Within r2SCAN+rVV10, CsPd3Te2 in P-3m1 is found to have a theoretical density of 7.66 g/cm3, a cohesive energy of the solid of 3.70 eV per atom and a DOS at the Fermi level of 0.465 per eV per atom.

LaTc2B2 in Fddd was studied in r2SCAN meta-GGA, where its theoretical density equals 7.54 g/cm3, its energy above the convex hull of competing phases equals 88 meV atom⁻¹, its cohesive energy of the solid equals 6.07 eV per atom and its DOS at the Fermi level equals 0.57 per eV per atom.

Within r2SCAN+rVV10, SrBNCl2 in P-3m1 is found to have a theoretical density of 2.89 g/cm3, an energy above the convex hull of competing phases of 28 meV atom⁻¹ and a cohesive energy of the solid of 5.43 eV per atom.

Within r2SCAN+rVV10, CaBe2P2 in P-3m1 is found to have a theoretical density of 2.51 g/cm3 and a cohesive energy of the solid of 4.28 eV per atom.

LaMgAlS4 in I222 was studied in r2SCAN meta-GGA, where its theoretical density equals 3.30 g/cm3, its energy above the convex hull of competing phases equals 94 meV atom⁻¹ and its cohesive energy of the solid equals 4.77 eV per atom.

SnSi4O(AsO4)6 in R3 was studied in r2SCAN meta-GGA, where its theoretical density equals 3.57 g/cm3, its energy above the convex hull of competing phases equals 43 meV atom⁻¹ and its cohesive energy of the solid equals 4.90 eV per atom.

ThCu2P2 in P-3m1 was studied in r2SCAN meta-GGA, where its theoretical density equals 7.74 g/cm3, its energy above the convex hull of competing phases equals 27 meV atom⁻¹ and its cohesive energy of the solid equals 4.98 eV per atom.

As measured, WSb2O6 (tungstibite, P21212) has a density of 6.9 g/cm³ (single crystal). WSb2O6 in P21/c was studied in r2SCAN meta-GGA, where its theoretical density equals 6.87 g/cm3, its energy above the convex hull of competing phases equals 12 meV atom⁻¹ and its cohesive energy of the solid equals 5.16 eV per atom.

BiBO3 in R-3c was studied in r2SCAN meta-GGA, where its theoretical density equals 6.82 g/cm3, its energy above the convex hull of competing phases equals 17 meV atom⁻¹ and its cohesive energy of the solid equals 5.37 eV per atom.

Rh3In4Ge3 in R-3m was studied in r2SCAN meta-GGA, where its theoretical density equals 8.70 g/cm3, its energy above the convex hull of competing phases equals 21 meV atom⁻¹, its cohesive energy of the solid equals 4.14 eV per atom and its DOS at the Fermi level equals 0.31 per eV per atom.

Rh6InGe4 in P-6m2 was studied in DFT (PBE), where its theoretical density equals 9.89 g/cm3, its energy above the convex hull of competing phases equals 21 meV atom⁻¹, its cohesive energy of the solid equals 5.16 eV per atom and its DOS at the Fermi level equals 0.44 per eV per atom.

Within r2SCAN meta-GGA, K3LaF6 in P21/c is found to have a theoretical density of 3.11 g/cm3, an energy above the convex hull of competing phases of 64 meV atom⁻¹ and a cohesive energy of the solid of 4.70 eV per atom.

Within r2SCAN meta-GGA, ordered Cs0.5KNa0.5VO3F in P-3m1 is found to have a theoretical density of 3.24 g/cm3, an energy above the convex hull of competing phases of 18 meV atom⁻¹ and a cohesive energy of the solid of 4.89 eV per atom.

Re3Pd in P63/mmc (spin-unpolarized) was studied in r2SCAN meta-GGA, where its theoretical density equals 18.96 g/cm3, its cohesive energy of the solid equals 6.74 eV per atom and its DOS at the Fermi level equals 0.347 per eV per atom.

Within r2SCAN+rVV10, RaSeS in P-1 is found to have a theoretical density of 5.57 g/cm3, an energy above the convex hull of competing phases of 18 meV atom⁻¹ and a cohesive energy of the solid of 4.05 eV per atom.

TbScCl6 in R-3 was studied in r2SCAN+rVV10, where its theoretical density equals 3.38 g/cm3 and its energy above the convex hull of competing phases equals 43 meV atom⁻¹.